Simulation summary

1. fluorinated β-Ga2O3(010) with 11.6 F/nm², ligand transfer F* + HCOOH → HCOO* + HF, which hands HCOO to a top Ga atom (originally bonded to 3 F and 2 O), 1.37 nm² surface cell: transition-state theory on r2SCAN+rVV10 (remark: this method missed its lab check on barriers; a lower path may exist; the barrier may be largely the molecule's release from another site; the saddle may be that of another motion; the surface is metastable, as it has a lower form) common logarithm of the elementary-step rate constant in s⁻¹ at 150 °C, referenced to the adsorbed state 0.7, common logarithm of the elementary-step rate constant in s⁻¹ at 250 °C, referenced to the adsorbed state 3.0, common logarithm of the elementary-step rate constant in s⁻¹ at 350 °C, referenced to the adsorbed state 4.6
2. bare W(110), F atom (bonded to 2 W of the surface; one of 2 alike) of reacted XeF2 (split into Xe (on W) and 2 × F (on W)), coverage 0.88 per nm²: r2SCAN ΔSCF on r2SCAN+rVV10 geometries (remark: not checked against measurements; other products may be lower) F 1s core-electron binding energy shift (ΔCEBE) relative to F bound to Xe in an isolated XeF2 molecule once the adsorbate-free substrate's work function is added -2.04 eV, F 1s CLS in the initial-state approximation, relative to F bonded to Xe in gas-phase XeF2, after addition of the adsorbate-free slab's work function 0.85 eV, final-state relaxation contribution to the F 1s chemical shift from fluorine bonded to xenon in the free XeF2 molecule, vacuum-referenced by adding the adsorbate-free surface's work function -2.89 eV
3. 2H-tungsten disulfide (space group P63/mmc), Hf(W): DD-RSH-CAM most positive stable charge state 0.00 e, minimum stable charge q_min -2 e
4. TaN (space group P-6m2), B trapped at a vacancy of N, B next to 6 Ta, including the vacancy's formation, B taken from B2H6 with release of H2, removed N referred to the pure element: r2SCAN+rVV10 on rescaled r2SCAN geometries (remark: not checked against measurements) solution energy E_sol excluding zero-point energy 3.20 eV, solution energy E_sol with r²SCAN ZPE 2.89 eV
5. the gas-phase dissociative electron attachment e⁻ + EtCHO → CH3CHCHO⁻ + H, parent molecule: propanal: CCSD(T)//ωB97X-D3(BJ) (remark: not checked against measurements) thermochemical threshold at 0 K 2.25 eV
6. bare NiSi(010), in the setting Pnma, whose b is the shortest axis, Cl atom (bonded to Si, and to Ni of the surface) of intact adsorbed SiMe3Cl, coverage 0.89 per nm²: r2SCAN on r2SCAN+rVV10 geometries (remark: the thin slab distorts; the surface is metastable, as it has a lower form; at best metastable, as a reacted form is lower) ground-state Bader charge of Cl -0.76 e, Bader charge on Cl in the core-hole state, including the charge of the hole -0.10 e, Bader electrons gained by the adsorbate upon core-hole creation (overestimates the charge transfer) 0.30
7. one titanium atom on a suspended hexagonal BN single layer with a four-atom nanopore centred on a missing N site, its three neighbours also missing: RPBE on r2SCAN+rVV10 geometries (remark: the same calculation in r2SCAN+rVV10 missed its lab check) binding energy at the global-minimum site with respect to the free atom, positive if bound 10.05 eV, energy at the most stable site relative to an adatom on the pristine sheet -9.68 eV
8. pseudomorphic Fe on Pd(111): RPBE (remark: the same calculation in r2SCAN+rVV10 missed its lab check on wetting; the slab's magnetism may be an artefact) per-atom energy of deposited monolayer 1 relative to the unstrained bulk metal (negative if the film wets the substrate) 0.35 eV, ΔE per atom for adding monolayer 2 from unstrained bulk metal 0.11 eV, ΔE per atom for adding monolayer 3 from unstrained bulk metal 0.19 eV, surface energy change Δγ at 1 ML, with the film metal referenced to its bulk 0.82 J/m², Eb(1 ML) = (E_slab + N E_atom − EML/slab)/N 3.92 eV, energy of the substrate-capped first monolayer relative to the uncapped overlayer, per film atom -0.75 eV
9. TaMo2B2 (space group P4/mbm), r2SCAN-relaxed structure: r2SCAN + SOC + Boltzmann transport with a constant relaxation time (remark: the same calculation in r2SCAN missed its lab check on Hall coefficients for a constant mean free path) ordinary low-field Hall coefficient RH for B ∥ a at 295 K (negative for electrons) -4.21 ×10⁻¹⁰ m³/C, low-field ordinary Hall coefficient RH at 295 K for B ∥ c -4.32 ×10⁻¹⁰ m³/C, directionally averaged low-field Hall coefficient R0 at T = 295 K -4.25 ×10⁻¹⁰ m³/C
10. Pt(111) with one top-layer Pt atom replaced by Ag: rev-vdW-DF2 Δz of Ag from the topmost clean-surface atoms (positive outward) 0.30 Å, Ag offset from the lattice site 0.30 Å, shortest Ag–Pt distance 2.84 Å, QTAIM charge of Ag 0.23 e, Δr_max (host atoms) 0.06 Å
11. ferroelectric LiNbO3 (space group R3c), interstitial Cl: DD-RSH-CAM (remark: this charge state isn't settled) nearest-neighbour distance dNN of Cl (neighbour: Li), charge -1 2.13 Å
12. initial complex of GaF3 with SiH2Cl2 on the gas-phase ligand-exchange pathway to GaHF2 + SiHCl2F, multiplicity: singlet: ωB97M-V//ωB97X-D3(BJ) (remark: not checked against measurements) H_rel (298 K, separated reactants as zero) -56.2 kJ mol⁻¹
13. Ru(0001), with a full layer of H in fcc hollows, surface Ru atom (bonded to H and 9 Ru, and to N of the adsorbate; level with the adsorbate-free surface's top heavy atom) beside reacted Co(CO)3(NO) (turned into C3HCoNO4 (with H from the slab, on H and Ru)), coverage 0.99 per nm²: RPBE ΔSCF on r2SCAN+rVV10 geometries (remark: its lab check passed, but had no case like this; other products may be lower) binding energy Eb of the ruthenium 3d5/2 level with respect to the Fermi energy after calibration to one experimental line 280.00 eV, Ru 3d5/2 core-level shift with respect to the substrate line 0.01 eV
14. amorphous HfO2 with 6.7 F/nm², reaction Hf* + 4 F* + 2 HCOOH(g) → Hf vacancy + HfF2(HCOO)2(g) + 2 HF(g) at a top Hf atom (originally bonded to 5 F and 1 O), 1.19 nm² surface cell: HSE06-D3(BJ)//r2SCAN+rVV10 (remark: r2SCAN+rVV10 missed its lab check on which materials etch; one patch of a glass that a learned potential made; the surface is metastable, as it has a lower form) overall reaction energy per atom removed 4.32 eV
15. the reaction Ti(NH3)Cl* → Ti(HCl)(NH2)* on N/Ti-terminated TiN(100): optB88-vdW//rev-vdW-DF2 (remark: the same calculation in rev-vdW-DF2 missed its lab check) activation energy from the adsorbed reactant 1.87 eV
16. amorphous WO3 with 4.1 OH/nm² (model of the native oxide on W), reaction O-H* + Ru(C6H6)(chd) → O-Ru(C6H6)(chd·H)* (Ru(C6H6)(chd) = (benzene)(1,3-cyclohexadiene)ruthenium), 1.46 nm² supercell: r2SCAN+rVV10 (remark: not checked against measurements; one patch of a glass that a learned potential made) reaction energy from the separated reactants to the adsorbed products -1.28 eV